free pair of neutral cobalt and strontium atoms, lowest electronic state found, head-on collision, vs. center-of-mass energy; scalar-relativistic PBE0 (remark: not checked against measurements); minimum interatomic separation R_min in a collision at 1000 eV 0.587 Å; minimum interatomic separation R_min in a collision at 3000 eV 0.4074 Å
free pair of neutral zirconium and molybdenum atoms, lowest electronic state found, head-on collision, vs. center-of-mass energy; scalar-relativistic LDA (remark: not checked against measurements); minimum interatomic separation R_min in a collision at 1000 eV 0.659 Å; minimum interatomic separation R_min in a collision at 3000 eV 0.4697 Å
free pair of neutral antimony and cesium atoms, lowest electronic state found, head-on collision, vs. center-of-mass energy; scalar-relativistic r2SCAN (remark: not checked against measurements); minimum interatomic separation R_min in a collision at 1 eV 2.495 Å; minimum interatomic separation R_min in a collision at 3 eV 2.252 Å; minimum interatomic separation R_min in a collision at 10 eV 1.950 Å; minimum interatomic separation R_min in a collision at 30 eV 1.653 Å; minimum interatomic separation R_min in a collision at 100 eV 1.311 Å; minimum interatomic separation R_min in a collision at 300 eV 1.022 Å
an isolated pair of neutral Sc and Y atoms, lowest electronic state found, head-on collision, by centre-of-mass energy; scalar-relativistic CCSD(T) (remark: not checked against measurements); minimum interatomic separation R_min in a collision at 1000 eV 0.566 Å
free pair of neutral helium and cesium atoms, lowest electronic state found, head-on collision, vs. center-of-mass energy; scalar-relativistic CCSD(T) (remark: not checked against measurements); minimum interatomic separation R_min in a collision at 1 eV 2.110 Å; minimum interatomic separation R_min in a collision at 3 eV 1.770 Å; minimum interatomic separation R_min in a collision at 10 eV 1.386 Å; minimum interatomic separation R_min in a collision at 30 eV 1.032 Å; minimum interatomic separation R_min in a collision at 100 eV 0.721 Å; minimum interatomic separation R_min in a collision at 300 eV 0.4888 Å
free pair of neutral germanium and thallium atoms, lowest electronic state found, head-on collision, vs. center-of-mass energy; scalar-relativistic r2SCAN (remark: not checked against measurements); minimum interatomic separation R_min in a collision at 300 eV 0.932 Å; minimum interatomic separation R_min in a collision at 1000 eV 0.687 Å; minimum interatomic separation R_min in a collision at 3000 eV 0.506 Å
free pair of neutral beryllium and bismuth atoms, lowest electronic state found, head-on collision, vs. center-of-mass energy; scalar-relativistic Hartree-Fock (remark: not checked against measurements; lacks spin-orbit coupling, which matters here); minimum interatomic separation R_min in a collision at 1 eV 1.984 Å; minimum interatomic separation R_min in a collision at 3 eV 1.798 Å; minimum interatomic separation R_min in a collision at 10 eV 1.484 Å; minimum interatomic separation R_min in a collision at 30 eV 1.168 Å; minimum interatomic separation R_min in a collision at 100 eV 0.862 Å
free pair of neutral hydrogen and gold atoms, lowest electronic state found, head-on collision, vs. center-of-mass energy; scalar-relativistic Hartree-Fock (remark: not checked against measurements); minimum interatomic separation R_min in a collision at 1 eV 1.166 Å; minimum interatomic separation R_min in a collision at 3 eV 1.084 Å; minimum interatomic separation R_min in a collision at 10 eV 0.931 Å; minimum interatomic separation R_min in a collision at 30 eV 0.751 Å; minimum interatomic separation R_min in a collision at 100 eV 0.547 Å; minimum interatomic separation R_min in a collision at 300 eV 0.377 Å
an isolated pair of neutral H and Cr atoms, lowest electronic state found, head-on collision, by centre-of-mass energy; scalar-relativistic MP2 (remark: not checked against measurements; less sure, as one determinant describes the pair poorly); minimum interatomic separation R_min in a collision at 1000 eV 0.1474 Å; minimum interatomic separation R_min in a collision at 3000 eV 0.0715 Å
free pair of neutral helium and manganese atoms, lowest electronic state found, head-on collision, vs. center-of-mass energy; scalar-relativistic LDA (remark: not checked against measurements); minimum interatomic separation R_min in a collision at 1 eV 1.640 Å; minimum interatomic separation R_min in a collision at 3 eV 1.319 Å; minimum interatomic separation R_min in a collision at 10 eV 1.013 Å; minimum interatomic separation R_min in a collision at 30 eV 0.779 Å; minimum interatomic separation R_min in a collision at 100 eV 0.536 Å; minimum interatomic separation R_min in a collision at 300 eV 0.3643 Å
free pair of neutral carbon and germanium atoms, lowest electronic state found, head-on collision, vs. center-of-mass energy; scalar-relativistic Hartree-Fock (remark: not checked against measurements); minimum interatomic separation R_min in a collision at 1000 eV 0.3663 Å; minimum interatomic separation R_min in a collision at 3000 eV 0.2229 Å
free pair of neutral vanadium and gold atoms, lowest electronic state found, head-on collision, vs. center-of-mass energy; scalar-relativistic PBE0 (remark: not checked against measurements); minimum interatomic separation R_min in a collision at 1 eV 1.876 Å; minimum interatomic separation R_min in a collision at 3 eV 1.777 Å; minimum interatomic separation R_min in a collision at 10 eV 1.588 Å; minimum interatomic separation R_min in a collision at 30 eV 1.359 Å; minimum interatomic separation R_min in a collision at 100 eV 1.094 Å; minimum interatomic separation R_min in a collision at 300 eV 0.865 Å